Calculated properties

Ir(PF₃) adsorbate on the Si-terminated (011) surface of IrSi (axis setting b < a < c) precovered with 16.5 Si atoms per nm², 1.57 nm² of surface per periodic cell / rev-vdW-DF2 (remark: the surface itself rearranges; the layer rearranges into a higher form than its reference, and a lower one may exist) / shortest bond from adsorbate Ir to surface Si: 2.33 Å / Ir-P bond length within the adsorbate: 2.23 Å / F-P bond length within the adsorbate: 1.58 Å